{"compound": "Se-doped InAlP2 (P4̅m2), 1.56% Se_P, 3.4×10²⁰ cm⁻³", "system": "ordered alloy, neutral dopants in a periodic supercell, undoped r2SCAN lattice parameters, without SOC", "method": "r²SCAN", "remark": "not checked against measurements", "energy of the conduction valley at 0.21 of the way from Γ to Z relative to the band edge in the undoped host [eV]": 0.133, "variation with doping of Ec − E_CBM for the valley at 0.21 of the way from Γ to Z [eV]": -0.001, "energy of the R conduction valley above the CBM, undoped host [eV]": 0.264, "Δ(ER − E_CBM) of the conduction valley at R on doping [eV]": -0.002}
{"compound": "Ge-doped InAlP2 (P-4m2, 1.4×10²¹ cm⁻³, 12.5% of In sites substituted)", "system": "ordered alloy, neutral dopants in a periodic supercell, undoped r2SCAN lattice parameters, without SOC", "method": "TASK on r²SCAN geometries", "remark": "not checked against measurements", "energy of the conduction valley at 0.21 of the way from Γ to Z relative to the band edge in the undoped host [eV]": 0.113, "energy of the R conduction valley above the CBM, undoped host [eV]": 0.117}